Computed values

Calculations on a neutral palladium vacancy defect (VPd) (next to 10 Pd and 2 Pt) in Pt2Pd7 (space group P-31m) (27-atom simulation cell) with HSE yield a density of states within about 0.4 eV of the Fermi level of 1.177 states/eV per atom.
With r2SCAN+D3(BJ)-ATM+SOC, we obtain for Nb2Ru3Al (space group P4/mmm) a density of states within about 0.4 eV of the Fermi level of 0.763 states/eV per atom.
With HSE, we obtain for a substitutional magnesium impurity at the tin site (MgSn) in Ca3Al4Sn2 (space group P31m) (substituted fraction x = 1/6) a density of states within about 0.4 eV of the Fermi level of 0.310 states/eV per atom.
With HSE, we obtain for a neutral palladium vacancy defect (VPd) in PdRh2Se4 (space group I41/amd) (28-atom simulation cell) a density of states within about 0.4 eV of the Fermi level of 0.405 states/eV per atom.
Calculations on a neutral palladium-on-gallium antisite (PdGa) (site 3 of 3) in Ca2Pd3AuGa4 (space group P-4m2) (30-atom simulation cell) with MS-B86bl yield a density of states within about 0.4 eV of the Fermi level of 0.457 states/eV per atom.
With OFR2, we obtain for L12 TiCo3 (space group Pm-3m) a density of states within about 0.4 eV of the Fermi level of 1.009 states/eV per atom, a spin polarisation near the Fermi level of -67.22 % and a largest spin moment on one atom of 1.130 μB.
With HSEsol, we obtain for a substitutional gallium impurity at the indium site (GaIn) in Ag3In (space group I4/mmm) (20% Ga substitution) (remark: doubtful: the k-mesh, or the interpolation on it, may be too coarse) a density of states within about 0.4 eV of the Fermi level of 0.241 states/eV per atom.
With TM, we obtain for B20 PdAl a density of states within about 0.4 eV of the Fermi level of 0.278 states/eV per atom.
With r2SCAN+D3(BJ)-ATM, we obtain for a substitutional antimony impurity at the gold site (Sb_Au) in A15 V3Au (25% Sb substitution) a density of states within about 0.4 eV of the Fermi level of 1.130 states/eV per atom.
With GGA-PBEsol, we obtain for a substitutional indium impurity at the tin site (InSn) in YRh2Sn (space group I4/mmm) (substituted fraction x = 1/8) a density of states within about 0.4 eV of the Fermi level of 0.413 states/eV per atom.
With r2SCAN+D3(BJ), we obtain for Pt2CuAl (space group P4/mmm) a density of states within about 0.4 eV of the Fermi level of 0.205 states/eV per atom.
With HSE, we obtain for a neutral aluminum vacancy defect (VAl) (12-fold site) in YPdAl5 (space group P4/mmm) (28-atom simulation cell) a density of states within about 0.4 eV of the Fermi level of 0.230 states/eV per atom.
Calculations on a substitutional scandium impurity at the tantalum site (ScTa) in TaCo2Cu (space group Fm-3m) (substituted fraction x = 1/8) with LDA (remark: doubtful: the average over energy may be far from the value at the Fermi level itself, and can even change the other way) yield a density of states within about 0.4 eV of the Fermi level of 0.747 states/eV per atom.
With HISS, we obtain for Si substituting for Al in Ta3Ru4Al (space group P4/mmm) (1 in 4) a density of states within about 0.4 eV of the Fermi level of 0.303 states/eV per atom.
Calculations on As substituting for Sn in CaLa2SnN (space group P2/m) (1 in 6) with r2SCAN+rVV10 yield a density of states within about 0.4 eV of the Fermi level of 0.493 states/eV per atom.
With GGA-PBEsol, we obtain for a neutral niobium-on-aluminum antisite (NbAl) in Nb8Al (space group Fmmm) (36-atom simulation cell) a density of states within about 0.4 eV of the Fermi level of 1.110 states/eV per atom.
Calculations on ZrRhGa (space group P-62m) with r2SCAN+SOC (remark: doubtful: the cell's symmetry or starting geometry may have kept it from a lower structure) yield a density of states within about 0.4 eV of the Fermi level of 0.530 states/eV per atom.
Calculations on a neutral S vacancy in La3N2S (space group P-3m1) (24-atom cell) with LDA yield a density of states within about 0.4 eV of the Fermi level of 0.349 states/eV per atom.
Calculations on CrAg3Se4 (space group P-43m) with PBEsol+SOC yield a density of states within about 0.4 eV of the Fermi level of 0.512 states/eV per atom, a largest spin moment on one atom of 1.677 μB and a largest orbital moment on one atom, in size of 0.016 μB.
Calculations on LaInAl (space group Pnma) with LDA yield a density of states within about 0.4 eV of the Fermi level of 0.701 states/eV per atom.
With TM, we obtain for Ir27AuRh4 (space group Cmmm) a density of states within about 0.4 eV of the Fermi level of 0.995 states/eV per atom.
With MS1, we obtain for YScZn6 (space group P4/mmm) a density of states within about 0.4 eV of the Fermi level of 0.284 states/eV per atom.
With SG4, we obtain for a substitutional oxygen impurity at the nitrogen site (ON) (next to 3 Nb and 3 Ta) in TaNb2CN2 (space group P-6m2) (substituted fraction x = 1/16) a density of states within about 0.4 eV of the Fermi level of 0.314 states/eV per atom.
With r²SCAN, we obtain for a neutral Y vacancy (14-fold site) in Y9In3O2 (space group P-3m1) (28-atom cell) a density of states within about 0.4 eV of the Fermi level of 0.775 states/eV per atom.